Computed values

Formula  Case  Functional  Remark  BE(Ir 4f7/2) relative to the Fermi edge with single-line experimental calibration [eV]  Ir 4f7/2 chemical shift referenced to the substrate's own Ir 4f7/2 line [eV]  ΔBE_initial(Ir 4f7/2) vs. substrate peak [eV]  Ir 4f7/2 XPS shift due to final-state effects, measured from the substrate's own peak [eV]
bare Ir(111)  surface Ir atom (bonded to 9 Ir, and to Co of the adsorbate; level with the adsorbate-free surface's top heavy atom) beside reacted Co(CO)3(NO) (split into C2CoNO3 (on Ir) and CO (on Ir)), coverage 0.98 per nm²  r2SCAN ΔSCF on r2SCAN+rVV10 geometries  its lab check passed, but had no case like this; other products may be lower  60.35  -0.46  -0.45  -0.01